First-principles data

When substitutional Nb on the Ni site 3.8 Å below the Ni-terminated δ-Ni₂Si(100) surface (b < a < c setting) is calculated with rev-vdW-DF2 (remark: this method missed its lab check on pure metals; the clean slab may be magnetic; a whole plane shifted sideways, so it may depend on the slab's size), the Nb_Ni defect formation energy (μ_Nb from solid Nb, μ_Ni from ferromagnetic bulk Ni) is 1.24 eV.
We ran DFT (r2SCAN) on substitutional Au on the Ni site in amorphous Ni₆₀Nb₄₀ (unweighted average over sites) (remark: not checked against measurements; a learned potential made the glass; only 2 sites gave a value) and found that its substitution energy relative to bulk Au and bulk Ni is 0.67 eV.
We ran DFT (r2SCAN) on Y on W's site in amorphous Ni55W45 (mean over sites) (remark: not checked against measurements; a learned potential made the glass; only 1 site gave a value) and found that its substitution energy relative to bulk Y and bulk W is 0.39 eV.
We ran RPBE on rescaled rev-vdW-DF2 geometries on Mo in place of one Si atom 4.5 Å below the Mo/Si-terminated tetragonal MoSi2(110) surface (remark: the same calculation in rev-vdW-DF2 missed its lab check on pure metals) and found that its Mo_Si defect formation energy with chemical potentials from solid Mo and solid Si is 2.99 eV.
We ran BEEF-vdW on rescaled rev-vdW-DF2 geometries on the Si-terminated C49-TiSi₂(021) surface with one Si atom 5.1 Å below it replaced by Zn (axis setting a < c < b) (remark: the same calculation in rev-vdW-DF2 missed its lab check on pure metals; the real surface would probably be partly covered by its own adatoms) and found that its Zn_Si defect formation energy with chemical potentials from solid Zn and solid Si is 0.58 eV.
When substitutional Pt on the Ru site in amorphous Ru₇₂B₂₈ (unweighted average over sites) is calculated with DFT (r2SCAN) (remark: not checked against measurements; a learned potential made the glass), the substitution energy relative to bulk Pt and bulk Ru is 0.04 eV.
When the NiSi(010) slab with one S atom substituted at the Si site 3.3 Å below its Ni/Si-terminated surface (b < a < c setting) is calculated with rev-vdW-DF2 (remark: this method missed its lab check on pure metals), the reaction energy for substituting S for Si, consuming H₂S(g) and releasing H₂(g) and Si(s) is 0.85 eV and the E_seg (vs. equivalent site 5.0 Å deep, negative when this site is preferred) is 0.03 eV.
When Mg in place of one Ti atom 0.4 Å below the Si/Ti-terminated TiSi(210) surface (axes b < c < a) is calculated with RPBE on rescaled rev-vdW-DF2 geometries (remark: the same calculation in rev-vdW-DF2 missed its lab check on pure metals), the Mg_Ti defect formation energy with chemical potentials from solid Mg and solid Ti is 0.91 eV and the E_seg (vs. equivalent site 5.1 Å deep, negative when this site is preferred) is -1.36 eV.
When a single Ir-for-Co substitution 3.0 Å under the mixed Co–Si termination of CoSi(100) is calculated with r²SCAN+rVV10 on rescaled rev-vdW-DF2 geometries (remark: the same calculation in rev-vdW-DF2 missed its lab check on pure metals; the slab may have a lower magnetic state; the clean slab may be magnetic), the Ir_Co defect formation energy (μ_Ir from solid Ir, μ_Co from ferromagnetic bulk Co) is 0.01 eV.